At the SCAN level, orthorhombic ZnSiN2 shows a hole effective mass (harmonic mean over directions) of 1.176 m₀.
At the DFT (PBEsol) level, ordered Sn0.5Si0.5S2 (space group No. 82) shows a hole effective mass (harmonic mean over directions) of 0.766 m₀, a G_Hill of 12.18 GPa, a VRH Young's modulus of 30.14 GPa, an elastic stiffness constant C11 of 36.08 GPa and an elastic stiffness constant C12 of -0.38 GPa.
According to r2SCAN meta-GGA, Nb2O5 (space group No. 55) (+1% uniaxial strain along [010], other dimensions held) (remark: doubtful: two programs disagree under PBEsol) has a hole effective mass (harmonic mean over directions) of 3.987 m₀.
At the DFT (PBEsol) level, Al2In2PSb3 (space group No. 25) (remark: doubtful) shows a hole effective mass (harmonic mean over directions) of 0.096 m₀.
At the r2SCAN meta-GGA level, Y2Sc3N5 (space group No. 71) shows a hole effective mass (harmonic mean over directions) of 0.367 m₀.
At the DFT (PBE) level, Zr2SnPtS8 (space group C2/c) (remark: doubtful) shows a hole effective mass (harmonic mean over directions) of 0.736 m₀.
At the rev-vdW-DF2 level, WMo3Te8 (space group P-6m2) (+3% uniaxial strain along [1-100]) shows a hole effective mass (harmonic mean over directions) of 1.413 m₀.
According to PBE+D3(BJ), SnSrO2 (space group No. 99) has a hole effective mass (harmonic mean over directions) of 0.643 m₀.
According to DFT (PBE), Ta2O5 (space group No. 139) (remark: doubtful) has a hole effective mass (harmonic mean over directions) of 1.542 m₀.
According to DFT (PBEsol), AlGaS3 (space group No. 8) (remark: doubtful) has a hole effective mass (harmonic mean over directions) of 1.057 m₀.
According to mBJ, AlGaO3 (space group No. 161) has a hole effective mass (harmonic mean over directions) of 1.706 m₀.
At the DFT-LDA level, ordered Mg0.125Zn0.875O (space group No. 6) (+0.8% uniaxial strain along [010]) shows a hole effective mass (harmonic mean over directions) of 0.553 m₀.
According to DFT (PBE), CdSnCs2I6 (space group No. 83) has a hole effective mass (harmonic mean over directions) of 0.312 m₀.
According to mBJ, ordered Sc0.5In0.5N (space group No. 12) (+4.5% biaxial strain in the (001) plane) has a hole effective mass (harmonic mean over directions) of 0.836 m₀.
At the DFT (PBEsol) level, Li2ClF (space group No. 123) (remark: doubtful) shows a hole effective mass (harmonic mean over directions) of 0.934 m₀.
At the DFT (PBEsol) level, Ta2LuLaO8 (space group No. 5) (-2.4% biaxial strain in the (100) plane) (remark: doubtful) shows a hole effective mass (harmonic mean over directions) of 2.184 m₀.